PET-OMat-S+D3(BJ) (machine-learned potential) run on Hf5S2Se8 (space group #164) finished: volume = 23.7 Å³/atom
LDA run on CsCl-type RuSi (space group Pm-3m) finished: volume = 12.1 Å³/atom